Simulation summary

| Formula | Space group | System | Method | Remark | Result |
|---|---|---|---|---|---|
| gas-phase dissociation Si(OMe)3(acac)⁺ → Si(OMe)2(acac)⁺ + OCH3 | - | acac: acetylacetonato | ωB97M-V//ωB97X-D3(BJ) | not checked against measurements | dissociation energy at 0 K 0.45 eV |
| bare anatase TiO2(101) | - | surface Ti atom (bonded to 5 O, and to Cl of the adsorbate; 0.6 Å below the adsorbate-free surface's top heavy atom) beside reacted SiHCl3 (split into Cl2HSi (on O and Ti) and Cl (on Ti)), coverage 0.86 per nm² | HSE06 ΔSCF on r²SCAN+rVV10 geometries | its lab check passed, but had no case like this; its calibration, in a metal, may not carry over; other products may be lower; less sure for a transition metal in a compound | core-level Ti 2p3/2 binding energy (from the vacuum level of the adsorbate-free surface, calibrated to one measured line) 463.85 eV |
| gaseous AlCl(OiPr) | - | name: chloro(isopropoxo)aluminium | binary-encounter-Bethe (BEB) theory on G0W0 levels//ωB97X-D3(BJ) | not checked against measurements | total electron-impact ionization cross section at 10 eV 0.176 Å²; total electron-impact ionization cross section at 12 eV 0.633 Å²; total electron-impact ionization cross section at 15 eV 2.47 Å²; total electron-impact ionization cross section at 20 eV 6.39 Å²; total electron-impact ionization cross section at 30 eV 11.8 Å²; total electron-impact ionization cross section at 50 eV 16.0 Å² |
| ZnO(0001) (wurtzite, hydroxylated, 5.6 bridging OH/nm²) | - | surface Zn atom (bonded to 4 O; 1.2 Å below the adsorbate-free surface's top heavy atom) beside intact adsorbed iPrOH, coverage 0.92 × 10¹⁴ cm⁻² | r²SCAN+rVV10 | the slab has an unscreened polarization field; at best metastable, as a reacted form is lower; a bond of the surface opens | shortest bond length Zn-O 1.96 Å; longest bond length Zn-O 2.00 Å |
| H interstitial in amorphous In-Ga-Zn-O (In:Ga:Zn = 1:2:1) | - | averaged across samples | HSE06 + transition-state theory with r²SCAN prefactors | a learned potential made the glass; the activation energy is too high, to judge by measurements | log10 of the defect's diffusivity in cm²/s (charge +1, at 100 °C) -17.9; log10 of the defect's diffusivity in cm²/s (charge +1, at 200 °C) -14.4; log10 of the defect's diffusivity in cm²/s (charge +1, at 300 °C) -12.2; log10 of the defect's diffusivity in cm²/s (charge +1, at 400 °C) -10.6 |
| Ta₂O₅ glass | - | reaction Ta-O + H2S → Ta-SH + H-O of one molecule with one Ta-O bond, for one 2.01 Å Ta–O bond chosen for its low-energy transition state, attacked Ta coordinated by 5 O, leaving O by 3 Ta, Ta–O–Ta angles 100° and 141° to that bond | rev-vdW-DF2 on r²SCAN+rVV10 geometries | barely checked against measurements; a learned potential made the glass; probably about 0.2 eV too low, to judge by coupled cluster on molecules; the search is unsure in glasses with a metal; the attacked bond doesn't fully break; the product is barely a minimum | transition-state energy (relative to the free gas and the empty glass) 0.80 eV; activation barrier (from the molecule's lowest state beside the bond) 0.77 eV |
| hydroxylated m-HfO₂(-111) surface (OH coverage: 2.3 nm⁻² terminal, 2.3 nm⁻² bridging) | - | band of the Hf-Cl stretch of Cl bonded to Hf (2 modes per cell) at the reacting site after the step O-HfCl3* + H2O → O-HfCl2(OH)* + HCl (earlier: HfCl4 binds at O-H and loses Cl as HCl), 1.3 nm² supercell | DFT (PBEsol) | such values missed their lab check in r2SCAN+rVV10; the product may have lower forms; less sure, as it couples to atoms that were held | harmonic wavenumber (intensity-weighted mean) 352 cm-1 |
| aqueous [CeF2(OH)(H2O)5]⁺ | - | dodecahedral, singlet | ωB97M-V/SMD//B3LYP-D4 with no outer waters | - | lowest Wiberg bond order from Ce to F 0.89; highest Wiberg bond order from Ce to F 0.90; Wiberg bond order from Ce to hydroxide 1.15; lowest Wiberg bond order from Ce to water 0.28; highest Wiberg bond order from Ce to water 0.33 |
| HfO₂:Gd (Pca2₁, 12.5% cation-site substitution, 3.12% of O sites vacant for charge balance) | - | (111)-oriented film, ε = 0% (biaxial), one Hf₂₈Gd₄O₆₂ special quasirandom structure, monodomain, x1 along the long cell axis, x3 along P referenced to fluorite | r²SCAN+rVV10 | not checked against measurements | piezoelectric constant e33 -0.75 C/m²; piezoelectric constant e31 -0.23 C/m²; piezoelectric constant e32 -1.03 C/m²; piezoelectric constant e15 0.23 C/m²; piezoelectric constant e24 0.66 C/m² |
| cleavage of the B–O bond in the borosilicate glass model cluster B(OH)₂-OSi(OH)₃ by aqueous HCl | - | reactants plus 3 explicit H2O, preformed etchant complex conc. 1 M, associative mechanism | ωB97M-V/SMD//B3LYP-D4 | this method missed its lab check | electronic energy of the product complex relative to the separated reactants 2.1 kJ/mol |
| ferroelectric NbLiO₃ | - | Ir-for-Nb substitution | r2SCAN meta-GGA | the spin is unsure | unpaired electrons (charge -2) 0.0; local moment on the Ir atom (charge +3, in its PAW sphere) 0.45 μB; local moment on the Ir atom (charge +2, in its PAW sphere) 0.96 μB; local moment on the Ir atom (charge +1, in its PAW sphere) 1.49 μB; local moment on the Ir atom (charge 0, in its PAW sphere) 1.12 μB; local moment on the Ir atom (charge -1, in its PAW sphere) 0.63 μB |
| amorphous In-Zn-O with In:Zn = 1:5 | - | Zn atom (bonded to 3 O and 1 H; to 4 O without the defect; 1.68 Å from the defect) at interstitial H (charge -1; as H on metal; nearest metals Zn at 1.7 Å, Zn at 1.7 Å, Zn at 2.6 Å, In at 2.6 Å and In at 3.3 Å) | LAK on r²SCAN geometries | such values missed their lab check; a learned potential made the glass; usually not the lowest form at this charge | quadrupole coupling C_Q of ⁶⁷Zn 10.4 MHz |
| the reaction SiH2I2* → SiH2I* + I* on Si-terminated NiSi2(111) precovered with 5.2 CH2CHCH2 per nm² | - | 1.15 nm² cell | RPBE//rev-vdW-DF2 | the layer has a lower arrangement that the search missed; the barrier may be too high, as the path starts above the reactants' lowest state; the surface itself rearranges; the layer rearranges into a higher form than its reference, and a lower one may exist; the search may have missed a lower arrangement of the layer; only an estimate, as no saddle converged | energy of the transition state relative to the gas-phase reactant 2.95 eV |
| SiN:H (Si-rich, amorphous, H content 13 at.%, model Si₅₂N₅₆H₁₆) | - | reaction Si-Si + NH3 → Si-NH2 + H-Si of one molecule with one Si-Si bond, at a 2.34 Å bond chosen as representative, where the Si under attack is bound to 3 N and 1 Si and the departing Si to 2 N and 2 Si, the latter's back bonds at 98°, 118° and 121° to the bond | transition-state theory on r²SCAN+rVV10 | not checked against measurements; the glass is a bond-switching model; other bonds change too; leaves out any barrier to the bond's final parting; no tunnelling or back reaction | log10 of the rate per bond in s⁻¹ (in equilibrium with the gas at 1 bar, 400 °C) -12.8; log10 of the rate per bond in s⁻¹ (in equilibrium with the gas at 1 bar, 900 °C) -5.2 |
| reaction AlH3(N(CH3)3)* → AlH3* + N(CH3)3* on Al/Sc-terminated Al3Sc(111) precovered with 3.4 N(CH3)2 per nm² | - | 1.16 nm² surface supercell | r²SCAN+rVV10//rev-vdW-DF2 | the same calculation in rev-vdW-DF2 missed its lab check on clean surfaces' barriers; the layer rearranges into a higher form than its reference, and a lower one may exist; only an estimate, as no saddle converged | energy of the transition state relative to the gas-phase reactant -0.03 eV; energy of the transition state less that on the clean surface, both relative to the gas 0.83 eV |
| Ni₂Si | No. 62 | Al-for-Si substitution, chemical potentials bounded by the elemental phases or spontaneous vacancy formation, competing compounds not considered | r2SCAN meta-GGA | not checked against measurements | solution energy (Ni-rich, Al from bulk Al) -1.63 eV; solution energy (Si-rich, Al from bulk Al) -0.05 eV |
| Zn₂SnO₄ (P₄₁₂₂):Ta_Sn 12.5%, 1.5×10²¹ cm⁻³ | - | regularly spaced neutral dopants, constrained to the pristine r2SCAN cell, no SO coupling | TASK on r²SCAN geometries | not checked against measurements | shift of the valence band edge on doping (aligned at the host's cores) -0.083 eV; spectral weight kept by the valence band edge 97 %; share of the valence band edge on Ta 0.1 %; shift of the conduction band edge on doping (aligned at the host's cores) 0.046 eV; spectral weight kept by the conduction band edge 96 %; share of the conduction band edge on Ta 1.1 % |
| baddeleyite (ZrO₂) | - | Sr-for-Zr substitution complexed with a Ta-for-Zr substitution, charge -1, atom: Sr with 7 O at 2.29 to 2.47 Å, part of the defect | PBEsol ΔSCF on r²SCAN geometries | such values missed their lab check, which had only other elements | core-level Sr 3d binding-energy shift (relative to Sr on Zr's site at charge -2) 0.27 eV |
| surface step Ru(acac)2(CO)₂* → Ru(CH₃C(O)CHC(CH₂)O)(acac)(CO)₂* + H* on a slab of Ru(0001) carrying 23.9 preadsorbed B atoms per nm² | - | 1.59 nm² cell, acac: acetylacetonate | rev-vdW-DF2 | this method missed its lab check on clean surfaces' barriers; the surface itself rearranges; the search may have missed a lower arrangement of the layer | activation barrier from the adsorbed reactant 1.27 eV; energy of the transition state relative to the gas-phase reactant -0.69 eV; energy of the transition state less that on the clean surface, both relative to the gas 2.15 eV |
| W | Im-3m | Y migration by the vacancy mechanism, on W's site, paired with a vacancy of W | RPBE on r²SCAN geometries | the same calculation in r2SCAN missed its lab check on differences between solutes | activation energy of diffusion with equilibrium vacancies 4.55 eV; activation energy of diffusion at a fixed vacancy concentration 1.31 eV |
| coherently strained Si₀.₅Ge₀.₅ on (001) silicon | - | Ge atom (bonded to 1 H at 1.67 Å, 1 Si at 2.37 Å and 2 Ge at 2.41 Å; bonded to the added H; 0.9 Å into the Si0.5Ge0.5 from the interface) at interstitial H (charge +1; at the interface) in a stack | HSE06 ΔSCF | atoms' shifts narrowly missed their lab check; one small model of the interface | core-level Ge 2p binding-energy shift (relative to the mean line inside the Si0.5Ge0.5 without the defect) 1.01 eV |
| amorphous In-Ga-Zn oxide (In:Ga:Zn = 3:2:1) | - | O atom (bonded to 1 In and 2 Ga; 1.90 Å from the defect) at an O vacancy holding two H (charge +2; as one H on metal and a hydroxyl; the missing O was bonded to 2 In and 2 Ga; nearest metals Ga at 1.7 Å, In at 2.3 Å, In at 2.4 Å, Ga at 2.6 Å and In at 3.5 Å) | LAK on r²SCAN geometries | such values missed their lab check; a learned potential made the glass | quadrupole coupling C_Q of ¹⁷O 4.31 MHz |
| amorphous 4:1:1 indium-gallium-zinc oxide | - | O atom (bonded to 4 In; 3.40 Å from the defect) at interstitial H (charge +1; as a hydroxyl; nearest metals Ga at 2.7 Å, In at 2.7 Å, In at 2.8 Å, In at 2.9 Å and In at 3.0 Å) | r2SCAN meta-GGA | such values missed their lab check; a learned potential made the glass; includes a lasting rearrangement of the glass | quadrupole coupling C_Q of ¹⁷O 2.95 MHz; field-gradient asymmetry η 0.50 |
| B1 TaC | - | Co-for-Ta substitution | RPBE | not checked against measurements | relaxation volume -2.0 Å³; local moment on the solute 1.7 μB; change in the total moment from the defect 2.1 μB; slope of the formation energy with tensile biaxial strain in the (001) plane 65 meV/%; slope of the formation energy with tensile strain under uniaxial stress along [100] 28 meV/% |